First-principles data

When a free-standing (101) film of 8 cation layers cut from polar orthorhombic (Pca21) ZrO2 (polar axis c, with 3 H2O taken up on each face and 1 × (H⁺ taken off on the positive face and H⁺ added on the negative face) per 37 Å² cell) is calculated with r²SCAN+rVV10 (remark: not checked against measurements), the mean bond length in cation layer 1 (counted from the polarization's positive face) is 2.113 Å, the mean bond length in cation layer 2 (counted from the polarization's positive face) is 2.177 Å, the mean bond length in cation layer 3 (counted from the polarization's positive face) is 2.149 Å, the mean bond length in cation layer 4 (counted from the polarization's positive face) is 2.150 Å, the mean bond length in cation layer 5 (counted from the polarization's positive face) is 2.149 Å and the mean bond length in cation layer 6 (counted from the polarization's positive face) is 2.149 Å.
When a free-standing (100) film of 6 cation layers cut from monoclinic (P21/c) Hf0.5Zr0.5O2 (Hf and Zr in alternate planes, with 4 H2O taken up on each face per 27 Å² cell) is calculated with r²SCAN+rVV10 (remark: not checked against measurements; some molecules are loosely bound and turn easily; sensitive to the arrangement of H), the mean bond length in cation layer 1 (counted from the face with the higher vacuum level) is 2.134 Å, the mean bond length in cation layer 2 (counted from the face with the higher vacuum level) is 2.136 Å, the mean bond length in cation layer 3 (counted from the face with the higher vacuum level) is 2.135 Å, the mean bond length in cation layer 4 (counted from the face with the higher vacuum level) is 2.135 Å, the mean bond length in cation layer 5 (counted from the face with the higher vacuum level) is 2.136 Å and the mean bond length in cation layer 6 (counted from the face with the higher vacuum level) is 2.134 Å.
When an m-HfO2 (111) slab in vacuum (P21/c, 5 cation layers) (with 5 H2O taken up on each face per 49 Å² cell) is calculated with r²SCAN+rVV10 (remark: not checked against measurements), the mean bond length in cation layer 1 (counted from the surface, mean of both faces) is 2.129 Å, the mean bond length in cation layer 2 (counted from the surface, mean of both faces) is 2.122 Å and the mean bond length in cation layer 3 (counted from the surface, mean of both faces) is 2.123 Å.